DFT results

With HSE06 ΔSCF on r²SCAN geometries, we obtain for an O atom (neighbours Ga at 1.81 Å (which has 4 O), In at 2.04 Å (4 O), Zn at 2.40 Å (5 O); 3.43 Å from the defect) at an O vacancy (charge 0; the missing O was bonded to 1 In and 2 Zn; nearest metals In at 2.0 Å, Zn at 2.2 Å, Zn at 2.6 Å, Ga at 3.1 Å and Ga at 3.3 Å) in a-InGaZnO₄ at a low density of 4.75 g/cm³ (remark: not checked against measurements; a learned potential made the glass; includes a lasting rearrangement of the glass) an O 1s core-level binding energy shift relative to the O average in the defect-free film of -0.81 eV. With LAK ΔSCF on r²SCAN geometries, we obtain for an O atom (of a hydroxyl; neighbours Zn at 1.97 Å (which has 4 O), Zn at 1.99 Å (5 O), Zn at 2.02 Å (3 O); H at 1.014 Å; 1.01 Å from the defect) at interstitial H (charge -1; as a hydroxyl; nearest metals Zn at 2.2 Å, Zn at 2.3 Å, Zn at 2.4 Å, Zn at 2.6 Å and In at 2.8 Å) in amorphous InZnO_x (In/Zn = 1/3) (remark: a learned potential made the glass; it may ionize in a larger cell; metals trap two of the electrons, and in HSE06 such forms are almost never as stable as charge +1; without the cell's charged background, about 0.2 eV higher per unit of positive charge) an O 1s core-level binding energy shift relative to the O average in the defect-free film of 0.78 eV. With r²SCAN ΔSCF, we obtain for an O atom (neighbours In at 2.11 Å (which has 4 O), In at 2.19 Å (6 O), In at 2.27 Å (6 O), In at 2.45 Å (5 O); 2.59 Å from the defect) at an O vacancy (charge +2; the missing O was bonded to 3 In; nearest metals In at 2.3 Å, In at 2.5 Å, In at 2.6 Å, In at 2.6 Å and Ga at 3.5 Å) in amorphous InGaO_x (In/Ga = 3/1) (remark: not checked against measurements; a learned potential made the glass; without the cell's charged background, about 0.2 eV higher per unit of positive charge) an O 1s core-level binding energy shift relative to the O average in the defect-free film of 0.25 eV. Calculations on a silicon-on-aluminum substitution paired with a hydrogen interstitial defect (Si_Al–Hᵢ) in corundum (alumina) (charge 0, atom: O with 1 Si at 1.75 Å and 3 Al at 1.91 to 2.05 Å, 1.8 Å from the defect) with PBEsol ΔSCF on r²SCAN geometries (remark: such values missed their lab check) yield an O 1s binding energy shift with respect to the pristine bulk of 0.84 eV. Calculations on an O atom (bonded to 3 Ge at 1.85 to 1.95 Å; 1.9 Å from the defect's centre; 1.0 Å into the Ge from the interface) at a Ge dangling bond (backed by two O and one Ge) (charge +1; 0.2 Å into the amorphous GeO2 from the interface) in a stack of atomistic model 2 of GeO₂ on the (001) surface of germanium with r²SCAN ΔSCF on HSE06 geometries (remark: atoms' shifts narrowly missed their lab check; one small model of the interface; includes this model's interface dipole) yield an O 1s core-electron binding energy shift (ΔCEBE), zeroed at the interior average of the amorphous GeO₂ film without the defect of 0.30 eV. With HSE06 ΔSCF, we obtain for an O atom (bonded to 2 Si at 1.62 Å with an angle of 122°; 6.2 Å into the amorphous SiO2 from the interface) in a stack of orthorhombic Hf0.5Zr0.5O2(100) on amorphous SiO2 (remark: atoms' shifts narrowly missed their lab check; one small model of the interface; the alloy is an ordered stand-in; includes this model's interface dipole) an O 1s binding energy shift with respect to the average peak position within the orthorhombic Hf₀.₅Zr₀.₅O₂ of 1.75 eV. With PBEsol ΔSCF on r²SCAN+rVV10 geometries, we obtain for an O atom (in O3; bonded to 2 O) of reacted O3 (turned into CH3O3 (with CH3 from the slab, on Si)) on α-cristobalite SiO₂(101) surface with 4.9 Si-CH₃ groups per nm² (coverage 0.61 per nm²) (remark: not checked against measurements; other products may be lower; less sure, as electrons probably drifted into a level that the hole pulls down) a core-level O 1s binding-energy shift (relative to O bonded to 2 O in gaseous O3) of -7.26 eV. Calculations on an O atom (bonded to 1 H at 0.97 Å, 1 Zn at 2.13 Å and 2 In at 2.25 to 2.29 Å; bonded to the added H; 2.4 Å into the amorphous InGaZnO4 from the interface) at a Ga vacancy with added H (charge 0; 2.8 Å into the amorphous InGaZnO4 from the interface) in a stack of amorphous SiO2 on amorphous InGaZnO4 with PBEsol ΔSCF on HSE06 geometries (remark: atoms' shifts narrowly missed their lab check; one small model of the interface; includes a wider rearrangement of the stack) yield a ΔBE (O 1s, same atom, with defect minus without) of 1.15 eV, an O 1s chemical shift due to initial-state effects, relative to the same atom in the defect-free system of 0.46 eV and a final-state contribution to the O 1s core-level shift relative to the same atom without the defect of 0.69 eV. Calculations on an O atom (neighbours Ga at 1.84 Å (which has 4 O), Zn at 2.01 Å (3 O), Zn at 2.10 Å (4 O), In at 2.21 Å (6 O); 3.74 Å from the defect) at an O vacancy (charge +2; the missing O was bonded to 3 In and 1 Zn; nearest metals In at 2.1 Å, In at 2.2 Å, Zn at 2.4 Å, In at 2.8 Å and Zn at 3.5 Å) in amorphous phase of In-Ga-Zn-O with 1:1:2 cation stoichiometry with HSE06 ΔSCF on r²SCAN geometries (remark: not checked against measurements; a learned potential made the glass; includes a lasting rearrangement of the glass; without the cell's charged background, about 0.2 eV higher per unit of positive charge) yield an O 1s core-level binding energy shift relative to the O average in the defect-free film of -0.03 eV. Calculations on the O atom (of those within 4 Å) whose 1s level changes most at interstitial H (charge -1) in amorphous GaZnO_x (Ga/Zn = 5/1) with LAK ΔSCF on r²SCAN geometries (remark: not checked against measurements; a learned potential made the glass; without the cell's charged background, about 0.2 eV higher per unit of positive charge; some sites include a lasting rearrangement of the glass; most sites probably have a lower form) yield a mean O 1s binding energy of 8 sites minus that of all O atoms in the defect-free film of -0.62 eV, an Eb(O 1s, lowest of 8 sites) − Eb(O 1s, defect-free film mean) of -0.98 eV, an O 1s core-level binding energy shift relative to the O average in the defect-free film (maximum over 8 sites) of -0.22 eV, a relative O 1s binding energy (O mean in the defect-free film set to zero), mean across the 3 sites with 2 Ga + 1 Zn coordination of -0.83 eV and an average O 1s binding energy shift of the 5 O atoms coordinated by 3 Ga, with respect to the O average in the defect-free film of -0.48 eV. With PBEsol ΔSCF on r²SCAN geometries, we obtain for a nitrogen vacancy paired with a hydrogen interstitial defect (V_N–Hᵢ) in sinoite (disilicon dinitride oxide) (charge -2, atom: O with 2 Si at 1.59 to 1.78 Å, 2.4 Å from the defect) (remark: such values missed their lab check) an O 1s binding energy shift with respect to the pristine bulk of -2.67 eV. With LAK ΔSCF on r²SCAN geometries, we obtain for an O atom (neighbours In at 2.04 Å (which has 5 O), In at 2.08 Å (6 O), In at 2.11 Å (6 O); 2.63 Å from the defect) at interstitial H (charge -1; as H on metal; nearest metals In at 1.8 Å, In at 2.1 Å, Ga at 2.9 Å, In at 3.0 Å and Ga at 3.4 Å) in amorphous phase of In-Ga-Zn-O with 2:3:1 cation stoichiometry (remark: not checked against measurements; a learned potential made the glass; usually not the lowest form at this charge; without the cell's charged background, about 0.2 eV higher per unit of positive charge) an O 1s core-level binding energy shift relative to the O average in the defect-free film of -0.91 eV. Calculations on an O atom (neighbours Ga at 1.85 Å (which has 4 O), Ga at 1.93 Å (4 O), Zn at 1.97 Å (4 O); 3.58 Å from the defect) at an O vacancy holding one H (charge -1; as H on metal; the missing O was bonded to 2 In and 1 Ga; nearest metals Ga at 1.8 Å, In at 1.8 Å, In at 2.0 Å, Ga at 3.2 Å and Ga at 3.2 Å) in amorphous In-Ga-Zn oxide (In:Ga:Zn = 1:3:2) with HSE06 ΔSCF on r²SCAN geometries (remark: not checked against measurements; a learned potential made the glass; it may ionize in a larger cell; metals trap two of the electrons, and in HSE06 such forms are almost never as stable as charge +1; without the cell's charged background, about 0.2 eV higher per unit of positive charge) yield an O 1s core-level binding energy shift relative to the O average in the defect-free film of 0.02 eV. With HSE06 ΔSCF on r²SCAN geometries, we obtain for a substitutional arsenic atom paired with an oxygen interstitial defect (As_Ge–Oᵢ) in germanium (at the measured lattice, charge +1, atom: O with 2 Ge at 1.78 to 1.80 Å, part of the defect) (remark: such values missed their lab check; one k-point can split like atoms by about 0.3 eV) an O 1s core-level binding energy shift relative to interstitial O in charge state 0 of 0.37 eV. Calculations on an O atom (bonded to 2 Si at 1.59 to 1.78 Å with an angle of 120°; 2.3 Å from the defect's centre; 5.8 Å into the amorphous SiO2 from the interface) at interstitial H (charge -1; 6.0 Å into the amorphous SiO2 from the interface) in a stack of SiO₂/Si(111) stack with HSE06 ΔSCF (remark: atoms' shifts narrowly missed their lab check; one small model of the interface) yield a ΔBE (O 1s, same atom, with defect minus without) of -2.57 eV. With PBEsol ΔSCF on HSE06 geometries, we obtain for an O atom (bonded to 1 Ga at 1.91 Å, 2 Zn at 2.02 to 2.27 Å and 1 In at 2.25 Å; 2.4 Å from the defect's centre; 5.1 Å into the amorphous InGaZnO4 from the interface) at an O vacancy (charge 0; 6.4 Å into the amorphous InGaZnO4 from the interface) in a stack of amorphous Al₂O₃ film on amorphous InGaZnO₄ (remark: atoms' shifts narrowly missed their lab check; one small model of the interface) an O 1s core-electron binding energy shift (ΔCEBE), zeroed at the interior average of the amorphous InGaZnO₄ film without the defect of 0.26 eV, an initial-state O 1s CLS vs. the mean line of the defect-free a-InGaZnO₄ interior of 0.45 eV and a total minus initial-state O 1s BE shift, both measured from the mean line inside the amorphous InGaZnO₄ with the defect absent of -0.19 eV. With r²SCAN ΔSCF, we obtain for an O atom (neighbours Zn at 1.94 Å (which has 5 O), In at 2.10 Å (6 O), In at 2.19 Å (6 O), In at 2.27 Å (6 O)) in amorphous phase of In-Ga-Zn-O with 4:1:1 cation stoichiometry (defect-free, quenched sample 4) (remark: not checked against measurements; a learned potential made the glass) an O 1s core-level binding energy shift relative to the O average in the defect-free film of -0.38 eV. With RPBE ΔSCF on r²SCAN+rVV10 geometries, we obtain for an O atom (bonded to H and C, and to Ti of the surface; donating an H bond to N) of intact adsorbed EtOH on clean TiN(100) (coverage 0.86 per nm²) (remark: not checked against measurements; the hole is probably overscreened in this small cell) a core-level O 1s binding-energy shift (relative to O bonded to H and C in gaseous EtOH, after adding the adsorbate-free surface's work function) of -1.98 eV. Calculations on an O atom (neighbours Ga at 1.97 Å (which has 5 O), Zn at 2.01 Å (4 O), In at 2.06 Å (5 O), In at 2.27 Å (6 O); 3.12 Å from the defect) at interstitial H (charge -1; as H on metal; nearest metals Ga at 1.8 Å, In at 2.0 Å, Zn at 2.4 Å, In at 2.5 Å and Ga at 2.8 Å) in amorphous In-Ga-Zn oxide (In:Ga:Zn = 3:2:1) with r²SCAN ΔSCF (remark: not checked against measurements; a learned potential made the glass; usually not the lowest form at this charge; includes a lasting rearrangement of the glass; without the cell's charged background, about 0.2 eV higher per unit of positive charge) yield an O 1s core-level binding energy shift relative to the O average in the defect-free film of 0.75 eV. With r²SCAN ΔSCF, we obtain for an O atom (bonded to 2 Ti at 1.73 to 2.19 Å and 1 Hf at 2.10 Å; 3.0 Å from the defect's centre; 2.1 Å into the monoclinic HfO2(010) from the electrode's outer plane) at Al on Hf's site (3.4 Å into the monoclinic HfO2(010) from the electrode's outer plane) in a stack of monoclinic HfO₂(010) sandwiched between TiN(001) electrodes with an excess of 7.5 O atoms/nm² (remark: atoms' shifts narrowly missed their lab check; one small model of the interface; the shift's zero is unsure by a few tenths of an eV) a BE(O 1s) − mean BE(O 1s in defect-free monoclinic HfO₂(010), 3–5.5 Å from the metal) of -0.85 eV. Calculations on an O atom (neighbours In at 2.11 Å (which has 5 O), In at 2.26 Å (5 O), In at 2.26 Å (5 O), In at 2.62 Å (6 O); 2.75 Å from the defect) at an O vacancy (charge 0; the missing O was bonded to 3 In; nearest metals In at 1.5 Å, In at 2.0 Å, In at 2.3 Å, In at 3.4 Å and In at 3.6 Å) in amorphous In₂O₃ (a-In₂O₃) with HSE06 ΔSCF on r²SCAN geometries (remark: not checked against measurements; a learned potential made the glass; it may ionize in a larger cell) yield an O 1s core-level binding energy shift relative to the O average in the defect-free film of -0.09 eV. Calculations on a nitrogen-on-oxygen substitution paired with a hydrogen interstitial defect (N_O–Hᵢ) in magnesium oxide (charge 0, atom: O with 6 Mg at 2.02 to 2.12 Å, 3.7 Å from the defect) with HSE06 ΔSCF on r²SCAN geometries (remark: such values missed their lab check) yield an O 1s binding energy shift with respect to the pristine bulk of 0.10 eV. Calculations on an O atom (neighbours Zn at 1.92 Å (which has 4 O), Zn at 2.00 Å (4 O), Zn at 2.01 Å (4 O), Zn at 2.05 Å (4 O); 2.42 Å from the defect) at an O vacancy (charge +2; the missing O was bonded to 1 Ga and 3 Zn; nearest metals Zn at 2.2 Å, Zn at 2.4 Å, Ga at 2.4 Å, Zn at 2.6 Å and Ga at 3.1 Å) in amorphous In-Ga-Zn oxide (In:Ga:Zn = 1:1:4) with r²SCAN ΔSCF (remark: not checked against measurements; a learned potential made the glass; without the cell's charged background, about 0.2 eV higher per unit of positive charge) yield an O 1s core-level binding energy shift relative to the O average in the defect-free film of 0.54 eV. With HSE06 ΔSCF, we obtain for an O atom (bonded to 1 Si at 1.66 Å and 2 Hf at 2.16 to 2.35 Å; 3.1 Å from the defect's centre; 0.4 Å into the monoclinic HfO2 from the interface) at an O vacancy (charge +2; 1.8 Å into the monoclinic HfO2 from the interface) in a stack of interface model of monoclinic HfO₂(001) on a-SiO₂ (remark: atoms' shifts narrowly missed their lab check; one small model of the interface; atoms move off their sites) a ΔBE (O 1s, same atom, with defect minus without) of 0.52 eV.